First-principles data

HISS gives N on O's site with added H near the interface of amorphous Al2O3 on amorphous InGa3Zn2O8 (2.5 Å into the amorphous InGa3Zn2O8 from interface 1) (remark: one site in one model; a metastable level in HSE06; the passivant doesn't stay bonded at the defect; includes a wider rearrangement of the stack; an unsure charge correction; the same calculation in HSE06 missed its lab check) a (+6/+5) charge transition level above the VBM of amorphous InGa3Zn2O8 of 2.77 eV and a (+5/+4) charge transition level above the VBM of amorphous InGa3Zn2O8 of 2.53 eV. HISS predicts that In on Hf's site near the interface of amorphous HfO2 on amorphous InGa3Zn2O8 (5.7 Å into the amorphous HfO2 from interface 2, at a site bonded to 7 O) (remark: one site in one model; a metastable level in HSE06; involves a charge at which the stack's own anions bond to each other; not converged with the cell's size; the same calculation in HSE06 missed its lab check) has a (+1/0) charge transition level above the VBM of amorphous InGa3Zn2O8 of 2.09 eV.